{"compound": "a Si vacancy near the interface of pseudomorphic Si0.75Ge0.25 on Si(001)", "system": "2.0 Å into the Si from interface 1, at a site bonded to 4 Si", "method": "TASK", "remark": "one site in one model; shallow levels aren't counted; a nearby site is lower; a lower state of another sort isn't counted", "charge state with minimum formation energy at the Si0.75Ge0.25 VBM [e]": 0.00, "stable charge state at the CBM of Si0.75Ge0.25 [e]": -2}
{"compound": "interstitial H near the interface of HfO2/SiO2 on Si0.75Ge0.25(001) strained to Si", "system": "0.4 Å into the Si0.75Ge0.25 from interface 4, the lower (001) face of Si0.75Ge0.25 against SiO2, bonded to 2 Si at charge +1, bonded to 1 Si at charge -1", "method": "HSE06", "remark": "one site in one model; shallow levels aren't counted", "charge state with minimum formation energy at the Si0.75Ge0.25 VBM [e]": 1, "stable charge state at the CBM of Si0.75Ge0.25 [e]": -1}
{"compound": "Si₂Ge-back-bonded Ge dangling bond near the interface of SiO2 with strain-free Si0.75Ge0.25(001)", "system": "0.9 Å from interface 1 on the Si0.75Ge0.25 side", "method": "r²SCAN", "remark": "one site in one model; shallow levels aren't counted", "charge state with minimum formation energy at the Si0.75Ge0.25 VBM [e]": 0.00, "stable charge state at the CBM of Si0.75Ge0.25 [e]": -1}